According to PET-MAD-S 1.6 (machine-learned potential), C5 V1 Zr4 [R-3m] (remark: without LO-TO splitting) has a highest zone-center phonon of 680 cm⁻¹.
At the DFT (LDA) level, C1 N3 Ti4 [Cmmm] (-1% isotropic strain within the (001) plane) shows a density of states within about 0.2 eV of the Fermi level of 0.341 states/eV per atom, an energy relative to the unstrained cell of 3.895 meV/atom and a mean in-plane stress, positive in tension of -6.878 GPa.
According to GFN1-xTB (tight binding), C5 Si4 Sn1 [P3m1] (at 1.5 gigapascals) has a volume of 12 Å³ per atom.
As measured, ZnO (P63mc) has a band gap of 3.37 eV (300 K). At the r2SCAN+D3(BJ) level, ZnO [P42/mnm] shows a computed band gap of 1.1 eV.